Calculated properties

At the rev-vdW-DF2 level, the band of the bend of OH bonded to Si (mixed with the Si-O stretch of OH bonded to Si; one mode per cell) at the reacting site after the step O-H* + Ir(MeCp)(chd) → O-Ir(chd)* + MeCpH (chd = 1,3-cyclohexadiene) on Q³ α-cristobalite SiO₂(101) surface (4.9 SiOH nm⁻²) (in-plane cell area of 1.6 nm²) (remark: such values missed their lab check in r2SCAN+rVV10; the product may have lower forms) shows a harmonic frequency ω of 864 1/cm.